Ti5Nb (Amm2), (010) surface, 4.9 Å film | r2SCAN | average DOS within approximately ±0.2 eV of the Fermi level: 1.590 states/eV per atom